First-principles data

| crystal | space group | case | theory | remark | result |
|---|---|---|---|---|---|
| CaBiO3 | C2/c | neutral Bi vacancy (site 1 of 2), 40-atom cell | r2SCAN | - | theoretical gap between the highest occupied and lowest unoccupied levels 0.000 eV |
| HfIrSb | P-42m | - | LDA | - | average volume per atom 20.7 Å3/atom |
| CaPtAl | Pbcm | - | MACE-MPA-0 (machine-learned potential) | - | lowest optical phonon frequency at Γ (imaginary shown as negative) 60.99 cm^-1 |
| Sc6PtTe2 | P-62m | - | r2SCAN+SOC | doubtful: it includes the strain energy of another functional's geometry | formation energy -0.98 eV atom⁻¹ |
| Ca8PtIn2 | C2/m | (001) facet, 6.7 Å slab | HSE06 | - | electronic density of states near the Fermi level (within about 0.2 eV) 0.867 states/eV per atom |
| Mo2RhCo | P4/mmm | W substituting for Mo, 1 in 16 | HISS | - | electronic density of states near the Fermi level (within about 0.4 eV) 0.390 states/eV per atom |
| 1T-TaS2 | - | Y_Ta center, 1 of 9 replaced | r2SCAN | doubtful: it includes the strain energy of another functional's geometry | substitution energy E_sub -1.72 eV |
| MnFeAl2 | Cmcm | - | HSE06 | - | theoretical E_g 0.00 eV |
| RuInO4 | - | (001) thin film, ca. 8 Å thick, in the ordered crystal's own setting, outermost O sites occupied by Se | PBEsol | - | electronic density of states near the Fermi level (within about 0.2 eV) 0.452 states/eV per atom |
| Mo2Al | P-3m1 | (10-11) facet, 11.0 Å slab | r2SCAN | - | mean distance to the closest neighbouring atom 2.588 Å; slab thickness d between the centres of the outermost atoms 9.895 Å; smallest interatomic separation 2.411 Å |
| ZrTi4Ir | C2/m | - | LDA | doubtful: it includes the strain energy of another functional's geometry | formation energy -0.35 eV atom⁻¹ |
| HfMnIr2 | Fm-3m | (110) facet, 6.7 Å slab | PBEsol | - | electronic density of states near the Fermi level (within about 0.2 eV) 0.813 states/eV per atom; spin polarisation of the electronic states near the Fermi level 30.45 %; largest on-site spin moment 3.874 μB |
| W4Rh5Zn | P4/mmm | (101) facet, 8.2 Å slab | HSEsol | - | electronic density of states near the Fermi level (within about 0.2 eV) 0.549 states/eV per atom |
| Cs4CrTe4 | I-42m | - | GAM | doubtful: it includes the strain energy of another functional's geometry | formation energy -0.64 eV atom⁻¹ |
| Ti3RuZn2 | - | (101) thin film, slab thickness ca. 9 Å, Miller indices {310} referred to the underlying cubic lattice | WC | - | electronic density of states near the Fermi level (within about 0.2 eV) 0.868 states/eV per atom |
| YTaAl | P4/nmm | (100) surface, 10.1 Å film | r2SCAN | - | E_surf 1.71 J m⁻² |